First-principles data

Formula	Symmetry	System	Method	Remark	Result
BaYMn₄P₄	P4/mmm	neutral barium-on-yttrium antisite, cell size N_atoms = 40	DFT-HSE06	-	density of states within about 0.4 eV of the Fermi level 0.394 states/eV per atom; spin polarisation near the Fermi level -7.60 %; net spin moment of the cell 56.75 μB; largest spin moment on one atom 3.502 μB
BeZn3Se4	P-43m	-	DFT-HSE06	-	formation energy -0.9 eV per atom
PtAg	Pmmn	(010) slab, 4.7-Å-thick slab	rMS-RPBEl	-	density of states within about 0.2 eV of the Fermi level 0.702 states/eV per atom
In4GaP2As3	C2	(100) surface, 9.3 Å film	DFT-HSE06	-	calculated band gap 1.4 eV
NpOS	P4/nmm	(100) slab, 9.4-Å-thick slab	DFT-PBEsol	doubtful	work function 4.8 eV
TaTe₂	R3m	2D form, 3 layers thick	r2SCAN+D3(BJ)	-	cleavage energy 0.5 J/m²
Ta3B2	P4/mbm	Cl substituting for B, 1 in 12	DFT-r2SCAN	-	density of states within about 0.4 eV of the Fermi level 0.241 states/eV per atom
Sc₃NiZn₂	Cmmm	(100) slab, 11.6-Å-thick slab	DFT-r2SCAN	-	density of states within about 0.2 eV of the Fermi level 0.740 states/eV per atom